Task: estimate the r²SCAN+rVV10 result for Pr(NH<sub>2</sub>SO<sub>3</sub>)<sub>3</sub>·2H<sub>2</sub>O (P-1, No. 2).
Answer: elastic constant C<sub>45</sub> -2.5 GPa, elastic constant C<sub>46</sub> 0.7 GPa and elastic constant C<sub>56</sub> -5.0 GPa

Q: What does r²SCAN+rVV10 give for SrCa<sub>5</sub>Te<sub>6</sub> (C2/m, No. 12)?
A: The elastic constant C<sub>46</sub> is 9.8 GPa.

Task: estimate the r²SCAN+U result for ScCr(BO3)2 (R-3).
Answer: elastic constant C<sub>15</sub> -9.5 GPa

Q: What does r²SCAN+U give for ZnCo(HPO<sub>3</sub>)<sub>2</sub>·5H<sub>2</sub>O (P-1, No. 2)?
A: The elastic constant C<sub>45</sub> is 1.0 GPa, the elastic constant C<sub>46</sub> is 0.1 GPa and the elastic constant C<sub>56</sub> is 1.6 GPa.